DFT results

Task: estimate the HSE06 on r2SCAN+rVV10 geometries result for 180° domain wall on (010) in ferroelectric orthorhombic Pca2_1 Hf0.5Zr0.5O2 with Al substituted for Hf at the wall (with the tetragonal pattern kept and the polar layers in register, cations ordered in planes that alternate along c, at -2% biaxial strain across the polar axis, charge -1, defect at (0, 0, 0) of the non-polar parent's cell, one defect per 53 Å² of wall) (remark: not checked against measurements; the periodic cell distorts the wall's potential step; uncorrected for its images' field, which can attract the wall).
Answer: size of its energy difference between the two domains 0.021 eV

Q: What does HSE06 ΔSCF on r2SCAN+rVV10 geometries give for the (111) face of germanium whose topmost atoms each carry a single hydrogen atom (remark: a 3p hole stands in for the 3d one)?
A: The core-level Ge 3d5/2 binding energy (interior line, about 4 Å deep, from the vacuum level, calibrated to one measured line) is 33.82 eV.

Q: What does DFT-r2SCAN give for a freestanding NW (wire axis ∥ [100], D = 0.6 nm) of PTa [I41md] (6-atom Ta3P3 repeat unit, axial transport at 300 K) (remark: not checked against measurements)?
A: The ballistic conductance is 5.00 G₀, the ballistic conductance per cross-sectional area is 1.36 ×10¹⁵ S/m², the ratio to the bulk's ballistic conductance per area is 26.7 and the ratio to the bulk's conductivity (at the same constant relaxation time) is 28.2.

Q: What does transition-state theory on rev-vdW-DF2//r2SCAN+rVV10 give for the reaction Ru(dmpd)2 → C14H21Ru* + H* (by C-H scission; Ru(dmpd)2 = bis(2,4-dimethylpentadienyl)ruthenium) on amorphous MoO3 with 4.1 OH per nm² (a model of molybdenum's native oxide) (1.46 nm² cell, gas at 10 Pa) (remark: this method missed its lab check on sticking probabilities; a structure isn't fully relaxed; from a constrained structure, not a true saddle; includes a surface proton's move; its electronic state is in doubt; one patch of a glass that a learned potential made; with estimated vibrations)?
A: The log10 of the rate constant of the reaction from the adsorbed state in s⁻¹ (250 °C) is -3.0.